First-principles data

a-InGaZnO (In:Ga:Zn = 3:2:1), O atom (neighbours Ga at 1.96 Å (which has 5 O), Ga at 1.97 Å (5 O), In at 2.21 Å (4 O), In at 2.28 Å (6 O); 3.82 Å from the defect) at an O vacancy holding one H (charge 0; as H on metal; the missing O was bonded to 1 In, 1 Ga and 1 Zn; nearest metals Ga at 1.9 Å, In at 2.0 Å, Zn at 2.3 Å, In at 2.8 Å and Ga at 3.0 Å) / LAK on r2SCAN geometries (remark: a learned potential made the glass; it may ionize in a larger cell; this form is never the stable one in HSE06) / net s spin on the atom (in its PAW sphere) 0.007 electrons / net p spin on the atom (in its PAW sphere) 0.054 electrons
InGaZnO₄ in a low-density amorphous state at 5.24 g/cm³, Zn atom (with a share of the trapped electrons; neighbours O at 1.97, 2.09 and 2.11 Å; nearest metal Ga at 2.49 Å; 1.76 Å from the defect) at an O vacancy (charge 0; the missing O was bonded to 1 In, 1 Ga and 1 Zn; nearest metals Ga at 1.4 Å, Zn at 1.8 Å, In at 2.2 Å, Zn at 3.0 Å and In at 3.5 Å) / HSE06 on r2SCAN geometries (remark: such values missed their lab check; a learned potential made the glass) / quadrupole coupling C_Q of ⁶⁷Zn 27.7 MHz / field-gradient asymmetry η 0.75
gaseous SiCl3(OtBu)⁻, doublet, anion of: (tert-butoxy)trichlorosilane / ωB97X-D3(BJ) / shortest Si-Cl distance (center to ligand) 2.106 Å / longest Si-Cl distance (center to ligand) 2.294 Å / Si-O distance 1.654 Å / smallest Cl-Si-Cl angle 98 degrees / largest Cl-Si-Cl angle 154 degrees / smallest Cl-Si-O angle 98 degrees
a-InGaZnO (In:Ga:Zn = 5:1:6), O atom (neighbours In at 2.07 Å (which has 5 O), In at 2.16 Å (6 O), In at 2.20 Å (6 O)), non-defective cell, melt-quench realization 2, spectrum broadened by 1 eV, photon energies calibrated using the experimental ZnO peak / LAK with a full core hole on r2SCAN geometries (remark: such values missed their lab check; a learned potential made the glass) / onset of the O K-edge absorption (where the cross-section reaches 0.25 Mb) 531.29 eV / centroid of the O K-edge absorption (over 528 to 548 eV) 537.97 eV / peak energy of the O K-edge absorption (1st of 3 peaks) 534.6 eV / peak energy of the O K-edge absorption (2nd of 3 peaks) 539.2 eV / peak energy of the O K-edge absorption (3rd of 3 peaks) 544.5 eV
CH2C(O)CO adsorbed on Cu(111) / rev-vdW-DF2 (remark: this method missed its lab check) / formation energy (against CH4(g), H2O(g) and H2(g)) 5.35 eV
interstitial O in amorphous In-Ga-Zn oxide (In:Ga:Zn = 2:3:1), at a site where it rests at charge 0 as a peroxide ion, with O bonded to Ga at 2.11 Å, In at 2.20 Å, In at 2.54 Å, and O bonded to Ga at 2.16 Å, In at 2.17 Å, In at 2.48 Å / DD-PBE0 (remark: a learned potential made the glass; not checked against measurements, and a related check on crystals missed; a single hole may be bound too weakly; one site in one model; includes a lasting rearrangement of the glass; a lower form of another sort isn't counted) / effective correlation energy U -0.90 eV
gaseous NbI4 / PBE0-D3(BJ) / Nb-I distance (centre to ligand) 2.613 Å / intrinsic atomic orbital charge on the central Nb 0.74 e / Bader charge on the central Nb 1.60 e
aqueous [Pt(NH3)4]²⁺, square planar, singlet / ωB97M-V/SMD//B3LYP-D4 with no outer waters / HOMO energy -9.701 eV / LUMO energy (may be a diffuse state) 0.690 eV / continuum solvation energy -861.5 kJ/mol / dipole moment (about the center of mass) 0.26 D
clean (110) facet of W, reaction CHO2* → H* + CO2 at a full inhibitor layer of HCOOH (bound by HCOOH → CHO2* + ½ H2; 7.4 per nm²), lateral cell area: 1.48 nm² / RPBE//r2SCAN+rVV10 (remark: r2SCAN+rVV10 missed its lab check on layers' densities and losses; a higher saddle may lie on the way) / activation barrier 1.48 eV
amorphous gallium-zinc oxide (1:2 Ga:Zn), Ga atom (neighbours O at 1.89, 1.90, 1.91, 1.96 and 2.12 Å; nearest metal Zn at 2.83 Å), melt-quench model no. 1, without defects / r2SCAN ΔSCF (remark: not checked against measurements; a learned potential made the glass) / core-level Ga 2p binding-energy shift (relative to its element's mean in the defect-free film) 0.12 eV
F-covered GaN(101̄0) at a coverage of 2.0 F atoms/nm², starting from the clean surface, lateral cell area of 0.99 nm² / r2SCAN+rVV10 (remark: from a provisional projection) / mean ICOHP of the intact back bonds to N before the modification (surface Ga bonded to 1 F of the added atoms) -6.69 eV / mean ICOHP of the intact back bonds to N after the modification (surface Ga bonded to 1 F of the added atoms) -5.60 eV
the gas-phase dissociative ionization e⁻ + SnBr3I → SnBr3⁺ + I + 2 e⁻ / B2GP-PLYP-D3(BJ)//ωB97X-D3(BJ) (remark: not checked against measurements) / thermochemical threshold energy at 0 K 10.60 eV